We ran transition-state theory on r2SCAN+rVV10 (no better than guessing on published processes) on the initial uptake of MoCl5 after the inhibitor 1-octanethiol (100 Pa; a layer with a one-molecule gap in each cell wherever it stays) on clean Mo(110) vs. amorphous SiO₂ with 4.1 OH/nm² (precursor pressure at the surface 10 Pa) (remark: this method missed its lab check on sticking probabilities; first steps on ideal surfaces, not a film's selectivity; one patch of a glass that a learned potential made; the slab has a lower form; this approach missed its lab check on selectivity; uptake on Mo(110) is rough; uptake on SiO2 may be too low) and found that its decadic logarithm of the uptake rate ratio r(Mo(110))/r(SiO₂) at 400 °C is -0.3 and its decadic logarithm of the uptake rate ratio r(Mo(110))/r(SiO₂) at 550 °C is -0.3.